DFT results

Q: What does SG4 give for V3FeN in Cmcm?
A: The DOS within ~0.4 eV of E_F is 0.953 states/eV per atom.